zinc oxide (ZnO), defect pair of a silver-for-zinc substitution and a nitrogen-for-oxygen substitution, charge -1, spin 1/2, about C3v symmetry, nucleus: Zn with 4 O at 1.97 to 2.01 Å, 2.96 Å from the atom with the most spin
functional: r²SCAN on HSE06 geometries
remark: the isotropic part lacks core polarization
isotropic hyperfine coupling constant of ⁶⁷Zn: -1.62 MHz
⁶⁷Zn anisotropic hyperfine constant b (A∥ = a + 2b): 0.31 MHz

indium gallium zinc oxide (InGaZnO4) in P2/m, No. 10, tungsten-for-indium substitution, Ga and Zn ordered in rows, charge +1, spin 1, on the In site with 6 O at a mean 2.19 Å, about C2h symmetry, nucleus: Zn with 4 O at 1.96 to 2.04 Å, 3.55 Å from the atom with the most spin, mean of 4 alike
functional: PBEsol on HSE06 geometries
remark: sensitive to the k-mesh; the isotropic part lacks core polarization
isotropic hyperfine coupling constant of ⁶⁷Zn: 3.24 MHz
⁶⁷Zn anisotropic hyperfine constant b (A∥ = a + 2b): 0.17 MHz